Crystal  Space group  Case  Theory  Density of electronic states g(E) within roughly 0.4 eV on either side of the Fermi level [states/eV per atom]
HfTe  P-6m2  neutral Hf interstitial, 36-atom cell  SOGGA11  0.359